DFT (r2SCAN) gives PdOsLu in P1 a volume per atom of 17.6 Å³ per atom.
r2SCAN+U predicts that MoMn2MgO6 in R3 has a calculated bandgap of 1.45 eV.
DFT (r2SCAN) predicts that La6O10 in C2/m has a ΔH_f of -3.41 eV/atom.
r2SCAN+rVV10 predicts that Au2O3Se3S in P1 has a ΔH_f of -0.57 eV/atom.